DFT results

r2SCAN+rVV10 run on short-circuited Ru(0001)/Pca2_1-Hf0.5Zr0.5O2(111)/Ru(0001) heterostructure, 6 cation planes thick, ordered alloy, hcp Ru strained to fit the film, abrupt single-domain model, polarization counted from cubic fluorite, with 1/4 O removed for each outermost cation at its top interface, polarized toward the top interface, at the interface that the polarization points away from (remark: not checked against measurements) finished: Hf(film)–Ru(electrode) contacts per unit interface area = 15.5 per nm², min. contact length (film Hf to electrode Ru) = 3.00 Å, mean separation of film Hf and electrode Ru atoms in contact across the interface = 3.43 Å